Compound; System; Functional; Remark; Thermochemical reaction threshold ΔE(0 K) [eV]
Cl atom elimination from MoCl3Br upon gas-phase electron capture to leave the MoCl2Br⁻ anion; -; r²SCAN-D4//ωB97X-D3(BJ); not checked against measurements; 1.28
the gas-phase dissociative ionization e⁻ + InCl3(NHMe2) → InCl3 + HNMe2⁺ + 2 e⁻; -; r²SCAN-D4//ωB97X-D3(BJ); not checked against measurements; 9.45
Pt(OH)2⁺ formation from gas-phase PtO(OH)2 (e⁻ + PtO(OH)2 → Pt(OH)2⁺ + O + 2e⁻); -; B2GP-PLYP-D3(BJ)//ωB97X-D3(BJ); "not checked against measurements; a ground state's spin is unsure"; 12.95
the gas-phase dissociative electron attachment e⁻ + ZnH(OtBu) → ZnH⁻ + OtBu; -; B2GP-PLYP-D3(BJ)//ωB97X-D3(BJ); not checked against measurements; 3.18
gas-phase dissociative electron attachment e⁻ + Ti(OMe)3(SMe) → Ti(OMe)3 + SMe⁻; -; B2GP-PLYP-D3(BJ)//ωB97X-D3(BJ); not checked against measurements; 1.31
gas-phase dissociative ionization e⁻ + MnMe(CO)3 → MnMe(CO)2⁺ + CO + 2 e⁻; -; ωB97M-V//ωB97X-D3(BJ); "not checked against measurements; far from the other functionals; a ground state's spin is unsure"; 6.96
gas-phase ion-pair formation e⁻ + SnH3(NMe2) → SnH3⁻ + NMe2⁺ + e⁻; -; PBE0-D3(BJ)//ωB97X-D3(BJ); "not checked against measurements; a ground state's spin is unsure; the ion is taken intact, though it has a lower isomer"; 9.25
gas-phase dissociative ionization e⁻ + EtCOMe → CH3CO + C2H5⁺ + 2 e⁻; parent molecule: 2-butanone; r²SCAN-D4//ωB97X-D3(BJ); -; 11.51
gas-phase dissociative ionization e⁻ + FeCpH(CO) → FeH(CO)⁺ + Cp + 2 e⁻; -; ωB97M-V//ωB97X-D3(BJ); not checked against measurements; 10.78
gas-phase dissociative ionization e⁻ + Al(iPr)2 → Al(iPr)⁺ + iPr + 2 e⁻; -; CCSD(T)//ωB97X-D3(BJ); not checked against measurements; 8.77
Cl atom elimination from PtOCl2 upon gas-phase electron capture to leave the PtOCl⁻ anion; -; ωB97M-V//ωB97X-D3(BJ); "not checked against measurements; a ground state's spin is unsure"; -1.49
gas-phase ion-pair formation e⁻ + Me2C=CH2 → CH3C(CH)CH3⁺ (rearranged) + H⁻ + e⁻; parent molecule: isobutene; CCSD(T)//ωB97X-D3(BJ); not checked against measurements; 11.23
process ScO(OH)(g) + e⁻ → Sc(OH)(g) + O⁺(g) + 2e⁻; -; CCSD(T)//ωB97X-D3(BJ); not checked against measurements; 20.05
gas-phase dissociative attachment (e + Si(NCO)3 → NCO⁻ + Si(NCO)2); -; r²SCAN-D4//ωB97X-D3(BJ); not checked against measurements; 0.11
gas-phase dissociative ionization e⁻ + TiF(NMe2) → TiF + NMe2⁺ + 2 e⁻; -; PBE0-D3(BJ)//ωB97X-D3(BJ); "not checked against measurements; a ground state's spin is unsure; the ion is taken intact, though it has a lower isomer"; 12.11
F atom elimination from AlF2(NH2) upon gas-phase electron capture to leave the AlF(NH2)⁻ anion; -; B2GP-PLYP-D3(BJ)//ωB97X-D3(BJ); not checked against measurements; 5.38